{"compound": "a-In-Ga-O (cation ratio In:Ga = 1:5)", "system": "Ga atom (bonded to 5 O; 3.60 Å from the defect) at an O vacancy holding one H (charge -1; as H on metal; the missing O was bonded to 3 Ga; nearest metals Ga at 1.6 Å, Ga at 1.8 Å, Ga at 2.5 Å, Ga at 3.4 Å and Ga at 3.6 Å)", "method": "r2SCAN", "remark": "such values missed their lab check; a learned potential made the glass; metals trap two of the electrons, and in HSE06 such forms are almost never as stable as charge +1", "⁷¹Ga NMR quadrupolar coupling parameter C_Q [MHz]": -16.6, "EFG tensor asymmetry": 0.57}
{"compound": "amorphous Ga-Zn oxide (Ga:Zn = 5:1)", "system": "Ga atom (bonded to 4 O; 2.87 Å from the defect) at an O vacancy (charge +2; the missing O was bonded to 3 Ga; nearest metals Ga at 1.9 Å, Ga at 2.8 Å, Ga at 2.9 Å, Ga at 3.1 Å and Ga at 3.6 Å)", "method": "HSE06 on r2SCAN geometries", "remark": "such values missed their lab check; a learned potential made the glass; includes a lasting rearrangement of the glass", "⁷¹Ga NMR quadrupolar coupling parameter C_Q [MHz]": -30.0}
{"compound": "a-Ga-Zn-O (cation ratio Ga:Zn = 2:1)", "system": "Ga atom (bonded to 4 O; 3.03 Å from the defect) at interstitial H (charge -1; as H on metal; nearest metals Ga at 1.6 Å, Ga at 2.7 Å, Zn at 2.8 Å, Zn at 3.0 Å and Ga at 3.0 Å)", "method": "HSE06 on r2SCAN geometries", "remark": "such values missed their lab check; a learned potential made the glass; usually not the lowest form at this charge; includes a lasting rearrangement of the glass; the sign means little, as η is near 1", "⁷¹Ga NMR quadrupolar coupling parameter C_Q [MHz]": 12.9}
{"compound": "amorphous Ga2O3", "system": "Ga atom (bonded to 4 O; 3.61 Å from the defect) at an O vacancy (charge 0; the missing O was bonded to 3 Ga; nearest metals Ga at 1.4 Å, Ga at 1.6 Å, Ga at 2.3 Å, Ga at 3.1 Å and Ga at 3.6 Å)", "method": "HSE06 on r2SCAN geometries", "remark": "such values missed their lab check; a learned potential made the glass", "⁷¹Ga NMR quadrupolar coupling parameter C_Q [MHz]": 18.5}